Computed values

alpha-Al₂O₃ (space group R-3c, rhombohedral), interstitial Li atom, charge +1, no free-carrier scattering, 1e20 defects/cm³ / r²SCAN + T-matrix and Boltzmann transport (remark: this method missed its lab check on dopants that give free carriers; the defect's scattering is probably a little low) / defect contribution to the mean phonon scattering rate at 2 THz 0.092 ns⁻¹ / defect contribution to the mean phonon scattering rate at 3 THz 0.46 ns⁻¹ / defect contribution to the mean phonon scattering rate at 4 THz 1.6 ns⁻¹ / defect contribution to the mean phonon scattering rate at 6 THz 14 ns⁻¹ / defect contribution to the mean phonon scattering rate at 8 THz 65 ns⁻¹ / defect contribution to the mean phonon scattering rate at 12 THz 100 ns⁻¹
gaseous InF2Cl⁺, doublet, cation of: chlorodifluoroindium / ωB97X-D3(BJ) / stockholder (Hirshfeld) charge on In 1.12 e / Hirshfeld charge on each F atom -0.24 e / stockholder (Hirshfeld) charge on Cl 0.35 e / spin population (Hirshfeld) of the indium atom 0.02 / Hirshfeld spin population ρ_spin of each F 0.00 / spin population (Hirshfeld) of the chlorine atom 0.98
NaAuIn2 (space group Cmcm), r2SCAN structure, axes a < c < b / r²SCAN with spin–orbit coupling / G/A (ballistic) across (001) 0.429 ×10¹⁵ S/m² / G/A (ballistic) across (100) 0.443 ×10¹⁵ S/m² / G/A (ballistic) across (010) 0.285 ×10¹⁵ S/m² / G/A (ballistic) across (110) 0.417 ×10¹⁵ S/m² / G/A (ballistic) across (101) 0.428 ×10¹⁵ S/m² / G/A (ballistic) across (011) 0.383 ×10¹⁵ S/m²
the reaction HCOO* → CO2* + H* on Rh(111) precovered with 6.0 CO per nm², 1.01 nm² cell / RPBE//rev-vdW-DF2 (remark: the barrier may be too high, as the path starts above the reactants' lowest state) / E_TS − E_IS, with the adsorbed reactant as initial state 0.83 eV / reverse barrier referenced to the products adsorbed separately 1.18 eV / change in transition-state energy from the clean surface, with both energies relative to the gas -0.04 eV
adsorbed HfCl₄ on bare Cu(100), coverage 0.99 per nm², intact / RPA@PBEsol//r²SCAN+rVV10 (remark: not checked against measurements) / ΔE_ads (negative means binding) -1.15 eV
amorphous indium gallium zinc oxide with an atomic ratio of In:Ga:Zn = 1:1:4, O atom (bonded to 1 In and 3 Zn; 3.97 Å from the defect) at an O vacancy holding one H (charge -1; as H on metal; the missing O was bonded to 1 In and 3 Zn; nearest metals Zn at 1.6 Å, Zn at 1.8 Å, In at 2.0 Å, Zn at 2.1 Å and Zn at 3.5 Å) / HSE06 on r²SCAN geometries (remark: such values missed their lab check; a learned potential made the glass; it may ionize in a larger cell; metals trap two of the electrons, and in HSE06 such forms are almost never as stable as charge +1) / electric quadrupole coupling constant C_Q of the O-17 nucleus -3.85 MHz
slab of Ge(110) whose top-layer atoms are each capped with one H, etch step (*Ge)(*GeH)2GeH + H2O(g) + NH3(g) → (*Ge)(*GeH)2Ge(OH) + H2(g) + NH3(g) (H2O replacing H, with NH3 as the proton's relay), 1.36 nm² cell / HSE06-D3(BJ)//r²SCAN+rVV10 (remark: its k-points omit Γ, so the gap may be too wide) / vacuum-referenced energy of the slab's lowest unoccupied state after reaction and desorption of any volatile product -2.84 eV
non-crystalline InGaZnO₄, O atom (bonded to 3 In and 1 Ga; 3.24 Å from the defect) at an O vacancy (charge 0; the missing O was bonded to 3 In and 1 Zn; nearest metals Zn at 1.6 Å, In at 1.6 Å, In at 2.3 Å, In at 2.5 Å and Ga at 3.6 Å) / r2SCAN meta-GGA (remark: such values missed their lab check; a learned potential made the glass) / electric quadrupole coupling constant C_Q of the O-17 nucleus 1.79 MHz / EFG asymmetry parameter η 0.80
pristine NiSi(010) in the Pnma setting with b as the smallest lattice parameter, C atom (in C3H10AlN; bonded to 3 H and N; one of 3 alike) of reacted AlH3(NMe3) (split into C3H11AlN (on Ni and Si) and H (on Si)), coverage 0.89 per nm² / r²SCAN on r²SCAN+rVV10 geometries (remark: the thin slab distorts; the surface is metastable, as it has a lower form; other products may be lower; the hole is probably overscreened in this small cell) / final-state partial charge on C from Bader analysis, including the charge of the core hole -0.84 e / Bader electrons gained by the adsorbate upon core-hole creation (overestimates the charge transfer) 0.51
Au(111) with a terrace Cl coverage of 0.9 nm⁻², etch step *AuCl + *Cl → AuCl2(g) (the Au is an adatom, and takes Cl from the terrace), 1.16 nm² cell / r²SCAN+rVV10 (remark: not checked against measurements; the saddle may be that of another motion) / activation energy 0.16 eV / reverse activation barrier relative to the adsorbed products 0.59 eV
gas-phase ion-pair formation e⁻ + GeH3(NMe2) → GeH3⁻ + NMe2⁺ + e⁻ / CCSD(T)//ωB97X-D3(BJ) (remark: not checked against measurements; a ground state's spin is unsure; the ion is taken intact, though it has a lower isomer) / thermochemical threshold at 0 K 10.42 eV
NiCp2 adsorbed on Ru(0001), with a full layer of H in fcc hollows, coverage 0.99 per nm², intact / r²SCAN+rVV10 / E_def,surf 0.00 eV / adsorbate deformation energy 0.01 eV / ΔE_int of the deformed adsorbate and slab -0.76 eV / nonlocal correlation contribution to the adsorption energy (dispersion) -0.49 eV
a-GaZnO (Ga:Zn = 1:5), O atom (bonded to 2 Ga and 1 Zn at 1.83 to 2.13 Å), defect-free, quenched sample 1 / LAK on r²SCAN geometries (remark: such values missed their lab check; a learned potential made the glass; the sign means little, as η is near 1) / electric quadrupole coupling constant C_Q of the O-17 nucleus -5.08 MHz
SiCl2SiCl3 adsorbed on Si-terminated CoSi2(111) precovered with 2.0 Co(Cp) per nm², 1.49 nm² cell / RPBE//rev-vdW-DF2 (remark: the same calculation in rev-vdW-DF2 missed its lab check on clean surfaces; the clean surface's cell may differ in width) / change in E_ads with respect to the pristine surface (positive = less strongly bound) 0.43 eV
α-cristobalite SiO2(101) with 4.9 single silanols per nm², reaction O-SiMe3* + SiH2(NEt2)2 → O-SiH2(NEt2)* + SiMe3(NEt2) (inhibitor's displacement; following O-H* + SiMe3(NMe2) → O-SiMe3* + HNMe2; the grafted Si is bonded to one O of the surface), 1.63 nm² cell / HSE06-D3(BJ)//r²SCAN+rVV10 (remark: not checked against measurements) / reactant adsorption energy (negative if bound) -1.07 eV / reaction energy from separated reactants to separated products 0.01 eV / E(adsorbed products) − E(separated reactants), before desorption -0.63 eV / energy required to desorb the gaseous product 0.64 eV
H-occupied O vacancy in amorphous In-Zn oxide with In:Zn = 1:5 / HSE06 hybrid DFT (remark: a learned potential made the glass; not checked against measurements; in r2SCAN it would probably ionise first at some sites) / SD over sites of the lowest one-hop barrier from H on a metal to a hydroxyl, charge state +1 0.24 eV